Calculated properties

Formula & Symmetry & System & Method & Remark & Electron effective mass m* [m₀] \\
\hline
Mg2Cd4Se5S & P1 & with the lattice vectors of Mg2Hg4Se5S & r2SCAN & - & 0.15 \\
Pb5HgS3Te3 & P3m1 & - & WC & doubtful: the gap is so narrow that the bands may be inverted & 0.26 \\
Ga4AlPN6 & R3 & with the lattice vectors of Ga4AlBN6 & r2SCAN & - & 0.82 \\
TlNO2 & P3_121 & -1.2% isotropic strain within the (0001) plane & optB88-vdW & - & 1.08 \\
C4H10N2S4 & P2_1/c & - & rVV10 & - & 1.40 \\
MgSc2SnN4 & Pmm2 & - & optB88-vdW & - & 0.19 \\
SnBr2 & Pnma & uniaxial strain ε = +3% along [001] & r2SCAN+rVV10 & - & 0.85 \\
BeTe & F-43m & - & LDA & - & 0.34 \\